Task: estimate the r²SCAN result for ZrNi6Si4 [P-6m2].
Answer: lattice constant a 6.521 angstrom and c lattice constant 3.593 angstrom

Q: What does r²SCAN+rVV10 give for the (100) surface of MgTiO3 [P-1] (20.1 Å film)?
A: The calculated lowest direct band-gap energy E_dir is 4.007 eV.
As measured, bulk MgTiO3 (geikielite, R-3) has a band gap of 3.7 eV.

Task: estimate the r²SCAN result for the (10-11) face of Sc4S [R-3m] (5.8 Å thick film) (remark: doubtful: the cells may differ in a second way, such as a distortion that only some of them made, so their differences needn't come from the stated change).
Answer: distance between the top and bottom atomic planes of the slab 4.199 angstrom and smallest interatomic separation 2.539 angstrom

Task: estimate the HSE result for a neutral N interstitial in Co3Cu2 [Cm] (30-atom cell, Cu-rich) (remark: doubtful: it includes the strain energy of another functional's geometry).
Answer: formation energy E_f 0.93 eV

Task: estimate the PET-OMat-S (machine-learned potential) result for a neutral Rh-on-Ru antisite in Zr3RuRh2 [P4/mmm] (24-atom cell, from the pure elements).
Answer: formation energy E_f -0.19 eV

Q: What does rev-vdW-DF2 give for a 2D slab of SnMoSe3Te [Pm] (1 monolayer)?
A: The DOS within ~0.2 eV of EF is 0.437 states/eV per atom.

Q: What does r²SCAN give for Ti substituting for Zr in ZrCu2Ga [P63/mmc] (1 in 8)?
A: The substitution energy is 0.63 eV.

Q: What does GGA-PBEsol give for PdAgF4 [C2/m]?
A: The E_f is -1.14 eV per atom.

Q: What does GGA-PBEsol give for BaI2O6 [C2/c]?
A: The calculated energy band gap is 3.43 eV.

Task: estimate the HSE result for a neutral missing zirconium atom in a sheet of ZrCl (36-atom simulation cell) (remark: doubtful).
Answer: work function φ 4.64 eV

Task: estimate the r²SCAN result for a neutral tellurium self-interstitial in ordered Sn0.4Ge0.6Te [Cm] (supercell size: 40 atoms, reference: pure elements).
Answer: formation energy E_f 2.58 eV

Task: estimate the HSE result for the (110) face of Ir2PtNiAl4 [P4mm] (10.4 Å thick film).
Answer: DOS within ~0.2 eV of EF 0.362 states/eV per atom

Task: estimate the r²SCAN result for a neutral missing sulfur atom (site 5 of 5) in ordered Cd0.625Zn0.375S0.875Te0.125 [Cm] (32-atom simulation cell).
Answer: average nearest-neighbor outward relaxation at the defect site -0.023 angstrom and maximum host-atom displacement Δr_max 0.573 angstrom

Task: estimate the r²SCAN+SOC result for a neutral missing palladium atom in BaPd4SnP2 [P4/mmm] (supercell size: 32 atoms, reference: pure elements) (remark: doubtful: it includes the strain energy of another functional's geometry).
Answer: formation energy E_f 1.36 eV

Q: What does r²SCAN give for NbMoN [P3m1]?
A: The lattice constant a is 3.086 angstrom and the c lattice constant is 4.716 angstrom.

Task: estimate the MACE-MPA-0 (machine-learned potential) result for Ta2Mo3 [P4/mmm].
Answer: lowest Γ-point phonon frequency excluding acoustic modes (imaginary reported as negative) 45.89 cm⁻¹

Task: estimate the GGA-PBEsol result for the (110) face of VPd [Pnma] (3.9 Å thick film).
Answer: work function φ 4.51 eV

Q: What does MS0 give for the (100) face of LaRh2B2N [I4/mmm] (3.9 Å thick film) (remark: doubtful: the gap is so narrow that the bands may be crossed or inverted)?
A: The calculated lowest direct band-gap energy E_dir is 0.162 eV.

Task: estimate the DFT-LDA result for the (100) face of K2CdSbH [P2_1/m] (21.2 Å thick film).
Answer: γ_surf 0.26 J m-2

Task: estimate the optPBE-vdW result for Au3AgZn4 [R-3m].
Answer: DOS within ~0.2 eV of EF 0.241 states/eV per atom

Task: estimate the TASK result for indium-site platinum in cubic In2Ge2O7 (substitution level 1/8).
Answer: total magnetic moment per cell 1 μ_B and largest atomic spin magnetic moment 0.659 μ_B

Task: estimate the MACE-MPA-0 (machine-learned potential) result for the (10-10) face of YNi2In [P6_3/mmc] (7.5 Å thick film).
Answer: γ_surf 1.41 J m-2

Q: What does GGA-PBEsol give for a neutral missing indium atom (next to 1 In and 3 Te) in ordered In0.5Ga0.5S0.5Te0.5 [Pm] (32-atom simulation cell) (remark: doubtful: the moment doesn't fit the electron count, so bands are partly filled on this k-mesh)?
A: The total magnetic moment per cell is 0.828 μ_B and the largest atomic spin magnetic moment is 0.129 μ_B.

Task: estimate the HSE result for a neutral Al-on-As antisite (site 2 of 2) in Al2AsSb [Pmm2] (48-atom cell).
Answer: calculated largest gap near EF 0.944 eV and calculated highest occupied to lowest unoccupied eigenvalue gap 0.000 eV